## reaction Ir(MeCp)(chd)* + O* → Ir(cyclo[C(CH2)CHCHCHCH])(chd)* + OH* on Ir(111), chd: 1,3-cyclohexadiene
harmonic transition-state theory on RPBE//rev-vdW-DF2 results
remark: an adsorbate's ring lies on the surface, and has nearly left its metal
log10 of the reverse rate constant in s⁻¹ at 300 °C, per site at unit coverages: -7.7

## MoOBr* scission to MoBr* + O* on Si-terminated Mo3Si (110) precovered by 8.9 O nm⁻², surface cell area 1.35 nm²
harmonic transition-state theory on rev-vdW-DF2 results
remark: this method missed its lab check on clean surfaces' barriers; the surface itself rearranges; the layer rearranges into a lower form than its reference; the layer has a lower arrangement that the search missed; the layer rearranges into a higher form than its reference, and a lower one may exist
log10 of the reverse rate constant in s⁻¹ at 300 °C, per site at unit coverages: 5.8

## elementary step Mo(cyclo[CCHCHCHCH])(CO)2(NO)(ads) → Mo(CO)2(NO)(ads) + cyclo[CCHCHCHCH](ads) on the Mo(321) surface
harmonic transition-state theory on RPBE//rev-vdW-DF2 results
log10 of the reverse rate constant in s⁻¹ at 300 °C, per site at unit coverages: -3.2

## reaction Al(EtCp)Cl2* → AlCl2* + (EtCp)* on Al/Ru-terminated RuAl(110)
harmonic transition-state theory on r2SCAN+rVV10//rev-vdW-DF2 results
remark: the same calculation in rev-vdW-DF2 missed its lab check on barriers; the slab's lower magnetic state isn't used
log10 of the reverse rate constant in s⁻¹ at 300 °C, per site at unit coverages: 8.7
reactive sticking coefficient at 300 °C (log10): 0.0

## reaction SiH3CH3* → SiH2CH3* + H* on Si-terminated CoSi2(111) precovered with 2.7 Me-amd per nm², 1.49 nm² cell, Me-amd: N,N'-dimethylacetamidinate
harmonic transition-state theory on rev-vdW-DF2 results
remark: this method missed its lab check on clean surfaces' barriers; an adsorbed state may be short-lived; the layer rearranges into a lower form than its reference; the layer has a lower arrangement that the search missed; counts from the reactant's rearranged layer; the top may be too high, as its layer is in a higher form than the reactant's
log10 of the reverse rate constant in s⁻¹ at 300 °C, per site at unit coverages: -1.7

## reaction SiCl* → Cl* + Si* on Si-terminated NbSi2(10-12) precovered with 3.9 N per nm², surface cell area 1.53 nm²
harmonic transition-state theory on RPBE//rev-vdW-DF2 results
remark: the surface itself rearranges; the layer rearranges into a lower form than its reference; the layer has a lower arrangement that the search missed; the search may have missed a lower arrangement of the layer
log10 of the reverse rate constant in s⁻¹ at 300 °C, per site at unit coverages: 8.7

## decomposition TiCl* ⟶ Ti* + Cl* over Si/Ti-terminated Ti5Si3(0001)
harmonic transition-state theory on optB88-vdW//rev-vdW-DF2 results
remark: the same calculation in rev-vdW-DF2 missed its lab check on barriers; the program warned about an electronic state
log10 of the reverse rate constant in s⁻¹ at 300 °C, per site at unit coverages: 6.0

## reaction RhCp(CO)2* + O* → Rh(CO)2* + cyclo[CH(O)CHCHCHCH]* on Rh(111)
harmonic transition-state theory on optB88-vdW//rev-vdW-DF2 results
remark: the same calculation in rev-vdW-DF2 missed its lab check on barriers; a ligand is bound by another atom than usual; only an estimate, as no saddle converged
log10 of the reverse rate constant in s⁻¹ at 300 °C, per site at unit coverages: -0.3

## the reaction Al(C2H5)2* + ZrF4* → Al(C2H5)2F* + ZrF3* on Al-terminated D023-ZrAl3(110)
harmonic transition-state theory on optB88-vdW//rev-vdW-DF2 results
remark: the same calculation in rev-vdW-DF2 missed its lab check on barriers; a reactant or product has no intact minimum
log10 of the reverse rate constant in s⁻¹ at 300 °C, per site at unit coverages: 10.6

## SiH2I2* → SiH2I* + I* on Si-terminated IrSi(011) (b < a < c) with 7.6 Si nm⁻² preadsorbed, surface cell area 1.57 nm²
harmonic transition-state theory on RPBE//rev-vdW-DF2 results
remark: the surface itself rearranges; DFT didn't follow the whole path
log10 of the reverse rate constant in s⁻¹ at 300 °C, per site at unit coverages: 1.9

## the reaction cyclo[C(CH3)(NCH3)N(CH3)Si]* → SiN(C(CH3)(NCH3))(CH3)* on Ni(111)
harmonic transition-state theory on r2SCAN+rVV10//rev-vdW-DF2 results
remark: the same calculation in rev-vdW-DF2 missed its lab check on barriers; the saddle has no imaginary mode on a rigid slab
log10 of the reverse rate coefficient in s⁻¹ at 300 °C: 7.0

## N-loss step CH3NC(CH3)N* → CH3CNCH3* + N* on the ScSi(010) slab (Sc/Si-terminated, bulk cell edges c < a < b)
harmonic transition-state theory on optB88-vdW//rev-vdW-DF2 results
remark: the same calculation in rev-vdW-DF2 missed its lab check on barriers
log10 of the reverse rate constant in s⁻¹ at 300 °C, per site at unit coverages: 7.3

## the reaction Ru(PhEt)* + O* → Ru(cyclo[C(CHCH3)CHCHCHCHCH])* + OH* on Ru(0001), PhEt: ethylbenzene
harmonic transition-state theory on optB88-vdW//rev-vdW-DF2 results
remark: the same calculation in rev-vdW-DF2 missed its lab check on barriers; an adsorbate's ring lies on the surface, and has nearly left its metal; the barrier may be too low, as DFT didn't follow the whole path
log10 of the reverse rate constant in s⁻¹ at 300 °C, per site at unit coverages: 4.5

## dissociation of adsorbed SiH3I into adsorbed SiH3 and I on Ni/Si-terminated NiSi(010) (b < a < c setting)
harmonic transition-state theory on rev-vdW-DF2 results
remark: this method missed its lab check on barriers; a pose with a barely broken bond is lower; it probably has a faster way to split
log10 of the reverse rate constant in s⁻¹ at 300 °C, per site at unit coverages: 6.6

## reaction Al(CH3CH(CH2)CH3)3Cl* + Co(tmeda)Cl* → Co(CH3CH(CH2)CH3)(tmeda)Cl* + Al(CH3CH(CH2)CH3)2Cl* on Al/Co-terminated CoAl(110), tmeda: tetramethylethylenediamine
harmonic transition-state theory on rev-vdW-DF2 results
remark: this method missed its lab check on barriers; a bond is so stretched that an adsorbate may be little more than its pieces; only an estimate, as no saddle converged
log10 of the reverse rate constant in s⁻¹ at 300 °C, per site at unit coverages: -10.6

## reaction WOCl4* + Si* → WOCl3* + SiCl* on Si-terminated tetragonal WSi2(112) precovered with 12.1 O per nm², surface cell area 1.24 nm²
harmonic transition-state theory on RPBE//rev-vdW-DF2 results
remark: the surface itself rearranges; the layer rearranges into a higher form than its reference, and a lower one may exist; an adsorbed state may be short-lived; the barrier may be far too high, as the path may not begin at the reactant's lowest pose; may include a further rebuilding of the surface; a lower path may have been missed
log10 of the reverse rate constant in s⁻¹ at 300 °C, per site at unit coverages: -21.4